{"formula": "trigonal Se", "sg": "P3_121", "case": "-2.25% biaxial strain in the (10-10) plane", "xc": "HSE06+D3", "lattice constant c [angstrom]": 4.790, "density [g/cm³]": 4.488, "average distance from each atom to its closest neighbor [angstrom]": 2.342, "shortest Se nearest-neighbour distance [angstrom]": 2.341, "longest Se bond length in the first coordination shell [angstrom]": 2.343, "experiment": "unstrained Se (hexagonal, P3121): density 4.8 g/cm³ (300 K); unstrained Se (γ, A8, P3121): a = 4.366, c = 4.954 Å (298 K)"}
{"formula": "CoPd3", "sg": "P4/mmm", "case": "+2% biaxial strain in the (001) plane", "xc": "DFT-PBEsol", "cell volume per atom [A^3/atom]": 14}
{"formula": "Sr2RuRhGe2", "sg": "P-4m2", "xc": "r2SCAN-L", "electronic density of states near the Fermi level (within about 0.2 eV) [states/eV per atom]": 0.567}
{"formula": "YLiSTe", "sg": "R-3m", "xc": "DFT-PBEsol", "CBM effective mass [m_e]": 1.15}
{"formula": "MgCdZn2O4", "sg": "R3m", "xc": "N12", "remark": "doubtful", "direction-averaged optical dielectric constant": 4.634, "isotropically averaged refractive index n(λ → ∞)": 2.153}
{"formula": "CdGa2GeAs4", "sg": "I-42m", "xc": "DFT-PBEsol", "heat of formation [eV/atom]": -0.2}
{"formula": "InGaAsBi", "sg": "I2_12_12_1", "xc": "HISS", "computed energy gap [eV]": 0.0}
{"formula": "ordered Mg0.375Zn0.625S0.625Te0.375", "sg": "P3m1", "xc": "DFT-PBEsol", "harmonic mean of the directional hole effective masses [m_e]": 0.336, "arithmetic mean of the Voigt and Reuss shear moduli [GPa]": 20.54, "VRH Young's modulus [GPa]": 54.94, "elastic stiffness constant C11 [GPa]": 86.82, "elastic stiffness constant C12 [GPa]": 41.79}
{"formula": "ordered GaP0.4As0.4Sb0.2", "sg": "I-4m2", "xc": "GFN1-xTB (tight binding)", "lowest zone-centre optic mode frequency (negative when imaginary) [1/cm]": 35.61}
{"formula": "InPd", "sg": "P6_3/mmc", "case": "on the lattice of InCu", "xc": "rev-vdW-DF2", "electronic density of states near the Fermi level (within about 0.2 eV) [states/eV per atom]": 0.356, "Fermi-surface average of vF [10⁵ m/s]": 8.927}
{"formula": "MgSc2O4", "sg": "R3m", "xc": "DFT-PBEsol", "CBM effective mass [m_e]": 0.95}
{"formula": "Te3SeO8", "sg": "C2", "case": "at 4 GPa", "xc": "r2SCAN+D3(BJ)-ATM", "computed minimum direct band gap [eV]": 3.526}
{"formula": "CaGe", "sg": "Cmcm", "case": "+3% biaxial strain in the (001) plane", "xc": "DFT-HSE06", "remark": "doubtful", "Fermi-surface average of vF [10⁵ m/s]": 4.088}
{"formula": "NaCsTe", "sg": "F-43m", "xc": "DFT-PBEsol", "CBM effective mass [m_e]": 0.28}
{"formula": "MgLa2SiO6", "sg": "I4/m", "xc": "HSE06+BSE", "RI at 589 nm (incl. excitons)": 2.134}
{"formula": "V2C", "sg": "R-3m", "case": "on the lattice of Mo2C", "xc": "PET-OMAD-S (machine-learned potential)", "remark": "without LO-TO splitting", "ω_max(Γ) [1/cm]": 688}
{"formula": "Ca2SbH", "sg": "P4/nmm", "xc": "DFT-PBEsol", "harmonic mean of the directional hole effective masses [m_e]": 0.411, "arithmetic mean of the Voigt and Reuss shear moduli [GPa]": 33.65, "VRH Young's modulus [GPa]": 80.93, "elastic stiffness constant C11 [GPa]": 85.02, "elastic stiffness constant C12 [GPa]": 27.57}
{"formula": "LaCoPt2Al2", "sg": "Cccm", "xc": "DFT-PBEsol", "arithmetic mean of the Voigt and Reuss shear moduli [GPa]": 76.68, "VRH Young's modulus [GPa]": 196.8, "ω_max(Γ) of the simulation cell [1/cm]": 414.0, "Voigt-Reuss-Hill Poisson ratio ν_VRH": 0.283, "isotropic aggregate VP [km/s]": 4.915, "transverse wave speed cT in a polycrystalline solid [km/s]": 2.702}
{"formula": "ZnIn2Se4", "sg": "P-42m", "case": "+1% biaxial strain in the (001) plane", "xc": "DFT-PBEsol", "strain-induced change in total energy [meV per atom]": 0.797, "mean biaxial stress (tension positive) [GPa]": 0.474}
{"formula": "HgZnSn2P4", "sg": "I-4", "xc": "PET-OMAD-S (machine-learned potential)", "arithmetic mean of the Voigt and Reuss shear moduli [GPa]": 32.66, "VRH Young's modulus [GPa]": 84.42, "elastic stiffness constant C11 [GPa]": 95.52, "elastic stiffness constant C12 [GPa]": 54.08, "elastic stiffness constant C13 [GPa]": 53.65, "elastic stiffness constant C33 [GPa]": 96.55}
{"formula": "PtNi5", "sg": "P-6m2", "xc": "DFT-PBEsol", "a-axis length [angstrom]": 2.565, "lattice constant c [angstrom]": 12.10, "density [g/cm³]": 11.76, "average distance from each atom to its closest neighbor [angstrom]": 2.455, "shortest Pt nearest-neighbour distance [angstrom]": 2.565, "longest Pt bond length in the first coordination shell [angstrom]": 2.642}
{"formula": "Ta2AuSi", "sg": "P4/mmm", "xc": "DFT-HSE06", "heat of formation [eV/atom]": -0.2}
{"formula": "Au2AgZn", "sg": "P4/mmm", "case": "at 12 GPa", "xc": "DFT-PBEsol", "electronic density of states near the Fermi level (within about 0.2 eV) [states/eV per atom]": 0.260, "Fermi-surface average of vF [10⁵ m/s]": 12.06}
{"formula": "NaAgF6", "sg": "R-3", "case": "+2% uniaxial strain along [1-100]", "xc": "DFT-r2SCAN", "computed energy gap [eV]": 2.0}
{"formula": "La3GaO", "sg": "Pm-3m", "xc": "DFT-PBEsol", "electronic density of states near the Fermi level (within about 0.2 eV) [states/eV per atom]": 0.592, "arithmetic mean of the Voigt and Reuss shear moduli [GPa]": 38.96, "VRH Young's modulus [GPa]": 99.69, "elastic stiffness constant C11 [GPa]": 145.8, "elastic stiffness constant C12 [GPa]": 40.13, "elastic stiffness constant C44 [GPa]": 31.72}
{"formula": "Ga3AlN3Sb", "sg": "Cm", "case": "on the lattice of In3AlN3Sb", "xc": "PET-MAD-S 1.6 (machine-learned potential)", "remark": "without LO-TO splitting", "ω_max(Γ) [1/cm]": 595}
{"formula": "ordered AlP0.4As0.6", "sg": "I-4m2", "case": "-1% biaxial strain in the (110) plane", "xc": "PBE0", "computed minimum direct band gap [eV]": 2.831}
{"formula": "CuH4WNS4", "sg": "I-4", "xc": "DD-PBE0+SOC", "computed minimum direct band gap [eV]": 3.163}
{"formula": "Al5Si", "sg": "P-62m", "xc": "DFT-HSE06", "heat of formation [eV/atom]": 0.1}
{"formula": "ordered CsMg0.5Zn0.5As0.75P0.25", "sg": "Fmm2", "xc": "DFT-r2SCAN", "lowest zone-centre optic mode frequency (negative when imaginary) [1/cm]": 54.88}
{"formula": "β-Bi2Ti4O11", "case": "-1% biaxial strain in the (001) plane", "xc": "DFT-HSE06", "a-axis length [angstrom]": 14.57, "b [angstrom]": 3.722, "lattice constant c [angstrom]": 10.16, "density [g/cm³]": 6.393, "average distance from each atom to its closest neighbor [angstrom]": 1.929, "shortest Bi nearest-neighbour distance [angstrom]": 2.126, "experiment": "unstrained Bi2Ti4O11 (C2/c): density 6.1 g/cm³ (single crystal, pycnometric)"}
{"formula": "CaScS2", "sg": "P4/mmm", "xc": "PET-MAD-S 1.6 (machine-learned potential)", "elastic stiffness constant C44 [GPa]": 37.12, "Voigt-Reuss-Hill Poisson ratio ν_VRH": 0.238, "isotropic aggregate VP [km/s]": 6.775, "transverse wave speed cT in a polycrystalline solid [km/s]": 3.971, "θD from the mean sound velocity [K]": 481.3}